monoclinic Na2N2F [#12] was studied in r²SCAN, where its volume per atom equals 12.4 Å3/atom.

Nb3Ni2 [P63/mmc] (+3.38% shear strain between [11-20] and [0001]) was studied in HSEsol, where its DOS within ~0.2 eV of E_F equals 0.825 states/eV per atom.